First-principles data

Formula; Space group; Functional; Hyperbolic bandwidth [eV]; Mean interband ε″ (800–2500 nm)
YSc6Mg; P-6m2, No. 187; r²SCAN; 0.00; 33